Computed values

When Cd3ZnSe4 (P3m1) (uniaxial strain ∥ [11-20]: +1.5%) is calculated with PW91, the hole mass (harmonic mean over directions) is 0.199 m_e.

We ran r2SCAN+rVV10 on Ge4SSe3 (Pm) and found that its lattice constant a is 4.520 Å, its lattice constant b is 3.755 Å, its lattice constant c is 10.87 Å, its density is 5.036 g/cm³, its mean distance to the nearest neighbour is 2.505 Å and its β of the conventional cell is 90.34 °.